DFT results

crystal	case	functional	remark	reactive adsorption energy from the gas (negative if exothermic) [eV]
InMe3 adsorbed on GaN(10-10), with one OH on each top Ga and one H on each top N	coverage 1.01 per nm², reacted: split into InC2H7O (with OH from the surface, on O) and CH3 (on Ga), 1 In-C bond opened	rev-vdW-DF2//r2SCAN+rVV10	not checked against measurements; other products may be lower	-1.13